Simulation summary

formula, space group, system, theory, remark, result
Mo-Mo contact between bcc (110) faces with interfacial Cl at 12.5 at/nm², -, "stacking from bottom to top, close-packed rows parallel", RPBE, the same calculation in r2SCAN missed its lab check; an idealized interface; a small or negative work is unsure, lowest work of separation over all cuts -0.04 J/m^2
product complex of the gas-phase reaction SiCl3(CH2CH2CH3) + Si(NH2)4 → Si(NH2)3(NHSiCl2(CH2CH2CH3)) + HCl, -, singlet; second reactant: a molecular model of an amino group; surface modeled: silicon nitride, ωB97X-D3(BJ), -, d(Si–Cl) for the bond broken by the reaction 4.94 Å; Mayer bond order for the silicon–chlorine bond that undergoes cleavage in the reaction 0.00; d(H–N) for the bond broken by the reaction 2.89 Å; Mayer bond order for the hydrogen–nitrogen bond that undergoes cleavage in the reaction 0.00; r(Si–N) for the bond made in the reaction 1.70 Å; MBO(Si–N) for the bond formed during the reaction 1.24
otherwise hydrogen-covered GaN(0001) surface, -, "reaction H2(g) + CH3* → H* + CH4(g) (exchange with a surface group; the molecule's H atom bonds to the surface group's C atom, and the rest of the molecule stays on the surface) at a surface Ga atom, θ(H) = 3/4, H adsorbed on a neighbouring Ga atom, in-plane cell area 1.05 nm²", r²SCAN+rVV10, -, "zero-point energy correction to the activation energy from the adsorbed state 0.00 eV; zero-point vibrational energy (ZPVE) correction to the TS energy, relative to the separated reactants 0.09 eV; ZPE contribution to the adsorption energy of the precursor state before reaction 0.09 eV; difference in zero-point energy between the separated products and the separated reactants (products minus reactants) 0.16 eV"
Ru(0001) (clean surface), -, "N atom (bonded to 2 C and Ti) of intact adsorbed Ti(NMe2)4, coverage 0.99 × 10¹⁴ cm⁻²", r²SCAN on r²SCAN+rVV10 geometries, "the hole is probably overscreened in this small cell; a charge-transfer final state, so the main line may lie higher", "Bader charge on core-ionised N, counting the hole's positive charge -1.18 e; core-hole-induced increase in the adsorbate's Bader electron count (overestimates CT) 0.78"
reactant complex of the gas-phase ligand exchange Mo(N(CH3)2)4 + Al(CH3)2Cl → Mo(N(CH3)2)3Cl + Al(N(CH3)2)(CH3)2, -, in the singlet electronic state, ωB97X-D3(BJ) (ωB97X-V for some structures), -, entropy relative to the separated reactants at 298 K and 1 bar -217.5 J/(mol K)
WCl5···HOSiH2OSiH2OH reactant complex on the gas-phase pathway to W(OSiH2OSiH2OH)Cl4 + HCl, -, doublet; path: proton relay through the neighboring OH; second reactant: a molecular model of a pair of neighbouring silanols; surface modeled: silica, ωB97X-D3(BJ), -, entropy relative to the separated reactants at 298 K and 1 bar -182.2 J/(mol K); q_Hirshfeld (first reactant fragment) -0.22 e; total spin population on the atoms of the first reactant 0.98
wurtzite aluminum nitride, No. 186, "K replacing Al, direction-averaged, q = -2, n_def = 1e20 cm⁻³, carrier-phonon scattering not included", PBEsol (partly with r²SCAN force constants) + T-matrix and Boltzmann transport, the same calculation in r2SCAN missed its lab check on dopants that give free carriers; the defect's scattering is probably a little low, "κ_L (300 K, defect IFC perturbation only) 117 W/m-K"
amorphous InGaZnO4 generated with a cooling rate of 3 K/ps, -, "In atom (bonded to 6 O; 3.48 Å from the defect) at an O vacancy (charge 0; the missing O was bonded to 1 Ga and 2 Zn; nearest metals Zn at 1.5 Å, Ga at 1.7 Å, Zn at 1.9 Å, Zn at 3.2 Å and Zn at 3.5 Å)", HSE06 on r²SCAN geometries, "such values missed their lab check, which had only other elements; a learned potential made the glass", ¹¹⁵In C_Q -379 MHz
splitting of a free Ge(GeH3)Cl3 molecule into neutral Ge(GeH3)Cl2 and Cl fragments, -, -, ωB97M-V//ωB97X-D3(BJ), not checked against measurements, BDE at 0 K 3.84 eV
alpha-quartz silica, -, "interstitial Ag atom, net magnetization 1 μB (q = 0), 0 μB (q = -1), metastable geometry for q = 0", r2SCAN, one charge is never the lowest (negative U); such energies were too low in their lab check, "vertical transition energy for radiative electron capture, initial charge state 0 2.42 eV; E_opt (vertical), electron photoionization to the conduction band from charge -1 4.54 eV; classical (Franck-Condon) emission energy for radiative hole capture at charge -1 2.07 eV; vertical photoionization energy for hole emission from charge state 0 4.19 eV"
H/Al3Ti(110) (Al-terminated surface), -, "most favorable site, 1.4 H atoms nm⁻²", r²SCAN+rVV10 on rescaled rev-vdW-DF2 geometries, the same calculation in rev-vdW-DF2 missed its lab check on pure metals, hydrogen adsorption energy E_ads referenced to gas-phase 1/2 H2 (negative values are exothermic) -0.17 eV
molybdenum phosphide, No. 187, "free-standing (11-20) slab, 1.78 nm thick,, 11 ML thick", RPBE on rescaled r²SCAN geometries, this method missed its lab check on elements' work functions, work function 4.44 eV
polar orthorhombic HfO2 (space group 29) with cation-site Ca at 3.12% and compensating O vacancies on 1.56% of the O sublattice, -, "(001) epitaxial film, biaxial strain of +2%, alloy modelled by one Hf31CaO63 SQS, spatially uniform switching where the spacer layers turn polar and the polar layers turn into spacers", HSE06 on r²SCAN+rVV10 geometries, "not checked against measurements; the path passes a structure below both polar states; may be too low, as this method's own top may lie elsewhere", ferroelectric switching barrier 12.1 meV per formula unit
substitutional F at the O site in a-InGaZnO with In:Ga:Zn = 2:1:1, -, "mean over sites, Fermi level at the conduction band minimum, against ½F2 and ½O2", HISS, a learned potential made the glass; not checked against measurements; some sites trap no further electrons, ΔE_f (charge +1) -0.49 eV
wurtzite ZnO, P63mc, "N on O's site next to interstitial Zn, charge +2, spin 1/2, about C1 symmetry, nucleus: Zn with 3 O at 1.85 to 2.20 Å, 1 N at 1.97 Å and 2 Zn at 2.48 to 2.67 Å, 1.97 Å from the atom with the most spin", PBEsol on HSE06 geometries, "the sign means little, as η is near 1", quadrupole coupling constant of ⁶⁷Zn 35.3 MHz
Ni(CH2CHCH2)Cp adsorbed on Si-terminated NiSi2(111), -, -, rev-vdW-DF2, -, change in zero-point energy upon adsorption 0.02 eV; Bader net charge Q_ads -0.64 e; adsorption-induced work function shift Δφ for a surface area of 1.15 nm² per adsorbate -0.74 eV; highest harmonic wavenumber of the adsorbate 3151 cm^-1